Simulation summary

We ran DFT (r2SCAN) on the (100) tetragonal CaScSe₂ surface (space group P4/nmm) (6.0 Å film) and found that its mean nearest-neighbour (NN) spacing is 2.732 Å, its slab thickness between the outermost nuclei is 4.302 Å and its minimum atomic pair distance r_min is 2.588 Å.

We ran WC on the (110) surface of Pd8ZnIn2 (space group C2/m) (11.7 Å film) (remark: doubtful: it includes the strain energy of another functional's geometry) and found that its specific surface energy is 1.79 J/m2.

When monoclinic Sc₅NO₅ (space group C2/m) is calculated with vdW-DF3-opt1, the DOS within ~0.4 eV of EF is 0.247 states/eV per atom.

When the (010) orthorhombic HgZn₂O₃ surface (space group Fdd2) (15.3 Å film) is calculated with DFT-PBEsol, the specific surface energy is 0.61 J/m2.

We ran DFT-PBEsol on a (001) film of VPt3 (about 9 Å thick ({0001} on the underlying hexagonal axes), with Pd for the outermost Pt) and found that its net magnetization is 0.11 μB/atom.

When a neutral Si vacancy in CaRhSiN (space group P4/nmm) (32-atom cell, from the pure elements) is calculated with optPBE-vdW (remark: doubtful: it includes the strain energy of another functional's geometry), the E_f is 4.89 eV.

We ran hybrid DFT (HSE06) on the (110) CsCl-type ScPt surface (9.2 Å film) and found that its work function is 3.68 eV.

When the (100) tetragonal BaMgAsH surface (space group P4/nmm) (11.0 Å film) is calculated with DFT (LDA), the calculated energy band gap is 1.31 eV.

We ran DFT-PBEsol on the point defect Al_{In} (site 1 of 3) in tetragonal Rh₄NiIn₅ (space group P4/mmm) (1 in 20) and found that its substitution energy is -0.94 eV.

When the point defect P_{O} (site 1 of 5) in orthorhombic BaV₂O₆ (space group C222) (1 in 18) is calculated with PBEsol+SOC, the total spin magnetic moment of the cell is 0.999 Bohr magnetons, the largest local magnetic moment (spin contribution) is 0.344 Bohr magnetons and the maximum absolute m_orb over all atomic sites is 0.001 Bohr magnetons.

When the (100) tetragonal Pb₃Sn₂S₄Se surface (space group I4mm) (4.2 Å film) is calculated with DFT (r2SCAN), the E_vac − E_VBM is 4.92 eV.

When the (100) surface of Zr2Rh2Ag (space group P4/mbm) (3.7 Å film) is calculated with hybrid DFT (HSE06) (remark: doubtful: it includes the strain energy of another functional's geometry), the specific surface energy is 1.90 J/m2.

We ran EAM (force field) on Co2Ni3PtCu8 (space group C2) and found that its B0 is 153 GPa.

When a nanosheet of Mo₂Se₃Te is calculated with hybrid DFT (HSE06), the calculated max. energy gap near EF is 1.848 eV and the calculated energy gap between occupied and unoccupied states is 1.848 eV.

When the (101) L10 VPt surface (19.8 Å film) is calculated with r2SCAN+D3(BJ)-ATM, the DOS within ~0.2 eV of EF is 0.805 states/eV per atom.

We ran DFT-PBEsol on the (100) surface of MgSeO4 (space group I-4) (8.1 Å film) and found that its mean nearest-neighbour (NN) spacing is 1.707 Å, its slab thickness between the outermost nuclei is 6.682 Å and its minimum atomic pair distance r_min is 1.601 Å.